Computed values

crystal, space group, case, measured, method, remark, result
AgNa7O4, "R-3m, rhombohedral", -, -, MACE-MPA-0 (machine-learned potential), -, elastic stiffness constant C11 42.45 GPa; elastic stiffness constant C12 30.80 GPa; elastic stiffness constant C13 25.31 GPa; elastic stiffness constant C33 48.38 GPa; elastic stiffness constant C44 -0.61 GPa
CdAgZn2, Fm-3m, -, -, MACE-MPA-0 (machine-learned potential), -, elastic stiffness constant C11 57.38 GPa; elastic stiffness constant C12 70.94 GPa; elastic stiffness constant C44 27.60 GPa
CuAl2CGe, "P3m1, trigonal", -, -, PET-OMAD-S (machine-learned potential), -, elastic stiffness constant C11 116.6 GPa; elastic stiffness constant C12 134.2 GPa; elastic stiffness constant C13 73.52 GPa; elastic stiffness constant C33 129.4 GPa; elastic stiffness constant C44 26.09 GPa
ThLa, "Pm-3m, cubic", -, -, PBEsol, doubtful: the cell is unstable against strain in DFT, elastic stiffness constant C11 6.96 GPa; elastic stiffness constant C12 59.98 GPa; elastic stiffness constant C44 22.44 GPa
nickel, "Fm-3m, cubic", -, "C11 = 261 GPa, C12 = 153 GPa (fcc), C44 = 125 GPa (single crystal, 300 K), Poisson's ratio = 0.31 (fcc), longitudinal speed of sound = 5608 m/s (293 K, unmagnetized, soft), transverse speed of sound = 2.96 km/s (polycrystal, 293 K)", LDA, -, elastic stiffness constant C11 360.8 GPa; elastic stiffness constant C12 216.8 GPa; elastic stiffness constant C44 166.2 GPa; polycrystalline Poisson's ratio ν (Hill average) 0.305; polycrystalline longitudinal sound velocity 6.582 km s⁻¹; transverse wave speed c_T in a polycrystalline solid 3.488 km s⁻¹
HfZr2VO8, "I-42m, tetragonal", -, -, PET-OMat-S (machine-learned potential), -, elastic stiffness constant C11 346.3 GPa; elastic stiffness constant C12 167.0 GPa; elastic stiffness constant C13 90.22 GPa; elastic stiffness constant C33 272.9 GPa; elastic stiffness constant C44 15.06 GPa
Ru2TaSn, "Fm-3m, cubic", -, -, r2SCAN, doubtful: the cell is unstable against strain in DFT, elastic stiffness constant C11 162.4 GPa; elastic stiffness constant C12 280.7 GPa; elastic stiffness constant C44 71.97 GPa
NaSnHBr2, "P4/mmm, tetragonal", -, -, PET-MAD-S 1.6 (machine-learned potential), -, elastic stiffness constant C11 68.43 GPa; elastic stiffness constant C12 19.91 GPa; elastic stiffness constant C13 -0.13 GPa; elastic stiffness constant C33 54.56 GPa; elastic stiffness constant C44 -2.51 GPa
PbSiCSn, "P3m1, trigonal", -, -, PET-OMat-S (machine-learned potential), -, elastic stiffness constant C11 90.03 GPa; elastic stiffness constant C12 38.31 GPa; elastic stiffness constant C13 38.93 GPa; elastic stiffness constant C33 69.34 GPa; elastic stiffness constant C44 -0.23 GPa
HfZr2NbO8, "I-4, tetragonal", -, -, MACE-MPA-0 (machine-learned potential), -, elastic stiffness constant C11 387.3 GPa; elastic stiffness constant C12 132.9 GPa; elastic stiffness constant C13 98.06 GPa; elastic stiffness constant C33 322.5 GPa; elastic stiffness constant C44 11.99 GPa
Ca2H3AsO6, "P-62m, hexagonal", -, -, PBEsol, doubtful: the cell is unstable against strain in DFT, elastic stiffness constant C11 82.76 GPa; elastic stiffness constant C12 107.2 GPa; elastic stiffness constant C13 30.72 GPa; elastic stiffness constant C33 107.9 GPa; isotropic shear modulus μ (Hill approximation) 13.69 GPa; modulus of elasticity (Hill average) 38.37 GPa
TlAlCO, P63mc, -, -, MACE-MPA-0 (machine-learned potential), doubtful: the cell is unstable against strain in DFT, elastic stiffness constant C11 151.9 GPa; elastic stiffness constant C12 154.8 GPa; elastic stiffness constant C13 76.68 GPa; elastic stiffness constant C33 240.2 GPa; elastic stiffness constant C44 9.49 GPa
ScZr2Al, Fm-3m, -, -, PET-OMat-S (machine-learned potential), -, elastic stiffness constant C11 68.81 GPa; elastic stiffness constant C12 87.12 GPa; elastic stiffness constant C44 59.87 GPa
Al2O2Se, "I4/mmm, tetragonal", -, -, MACE-MPA-0 (machine-learned potential), doubtful: the cell is unstable against strain in DFT, elastic stiffness constant C11 210.8 GPa; elastic stiffness constant C12 106.0 GPa; elastic stiffness constant C13 25.73 GPa; elastic stiffness constant C33 187.4 GPa; elastic stiffness constant C44 -24.74 GPa
MgGeSe2, "P3m1, trigonal", -, -, PET-MAD-S 1.6 (machine-learned potential), -, elastic stiffness constant C11 55.43 GPa; elastic stiffness constant C12 56.71 GPa; elastic stiffness constant C13 18.22 GPa; elastic stiffness constant C33 85.04 GPa; elastic stiffness constant C44 21.47 GPa
Cs4RuPtF12, "P-3m1, trigonal", -, -, PBE, -, elastic stiffness constant C11 23.12 GPa; elastic stiffness constant C12 25.53 GPa; elastic stiffness constant C13 8.66 GPa; elastic stiffness constant C33 18.66 GPa; elastic stiffness constant C44 3.30 GPa; highest spin moment of any atom 1.152 μB
lanthanum scandate, "P3m1, trigonal", -, -, PBE, doubtful: the cell is unstable against strain in DFT, elastic stiffness constant C11 181.8 GPa; elastic stiffness constant C12 135.2 GPa; elastic stiffness constant C13 63.71 GPa; elastic stiffness constant C33 110.5 GPa; elastic stiffness constant C44 54.20 GPa
YSn3, Fm-3m, on the lattice of YCd3, -, SevenNet-0 (machine-learned potential), -, elastic stiffness constant C11 77.92 GPa; elastic stiffness constant C12 106.3 GPa; elastic stiffness constant C44 9.21 GPa
Na3HI2, "P4/mmm, tetragonal", -, -, PET-OMat-S+D3(BJ) (machine-learned potential), -, elastic stiffness constant C11 29.69 GPa; elastic stiffness constant C12 8.94 GPa; elastic stiffness constant C13 1.26 GPa; elastic stiffness constant C33 22.78 GPa; elastic stiffness constant C44 -3.17 GPa
NiW2, "Fm-3m, cubic", -, -, PET-OMat-S (machine-learned potential), doubtful: the cell is unstable against strain in DFT, elastic stiffness constant C11 258.4 GPa; elastic stiffness constant C12 217.5 GPa; elastic stiffness constant C44 -31.61 GPa
TlNaCl2, "P4/mmm, tetragonal", -, -, PET-OMat-S (machine-learned potential), doubtful: the cell is unstable against strain in DFT, elastic stiffness constant C11 51.03 GPa; elastic stiffness constant C12 5.62 GPa; elastic stiffness constant C13 10.89 GPa; elastic stiffness constant C33 59.38 GPa; elastic stiffness constant C44 -22.11 GPa
Ga4SbAs3, "P-43m, cubic", -, -, CHGNet 0.3.0 (machine-learned potential), -, elastic stiffness constant C11 36.55 GPa; elastic stiffness constant C12 30.92 GPa; elastic stiffness constant C44 -1.08 GPa
Ag2Hf2O5, P4/mmm, -, -, MACE-MPA-0 (machine-learned potential), -, elastic stiffness constant C11 -229.6 GPa; elastic stiffness constant C12 541.5 GPa; elastic stiffness constant C13 71.99 GPa; elastic stiffness constant C33 125.9 GPa; elastic stiffness constant C44 -24.22 GPa
Cd2AgZn, "Fm-3m, cubic", -, -, PET-OMAD-S (machine-learned potential), -, elastic stiffness constant C11 73.76 GPa; elastic stiffness constant C12 83.62 GPa; elastic stiffness constant C44 33.48 GPa
MoRu2Al, "Fm-3m, cubic", -, -, PBE, -, elastic stiffness constant C11 323.4 GPa; elastic stiffness constant C12 205.1 GPa; elastic stiffness constant C44 108.9 GPa; polycrystalline Poisson's ratio ν (Hill average) 0.344; polycrystalline longitudinal sound velocity 6.158 km s⁻¹; transverse wave speed c_T in a polycrystalline solid 3.004 km s⁻¹
Ba2LaTaO6, "R-3, rhombohedral", -, -, PBEsol, doubtful: the cell is unstable against strain in DFT, elastic stiffness constant C11 160.7 GPa; elastic stiffness constant C12 162.9 GPa; elastic stiffness constant C13 92.23 GPa; elastic stiffness constant C33 178.5 GPa; elastic stiffness constant C44 -19.70 GPa
HfZrNb2O8, "I-4, tetragonal", -, -, SevenNet-0 (machine-learned potential), -, elastic stiffness constant C11 281.6 GPa; elastic stiffness constant C12 111.8 GPa; elastic stiffness constant C13 81.41 GPa; elastic stiffness constant C33 233.1 GPa; elastic stiffness constant C44 22.48 GPa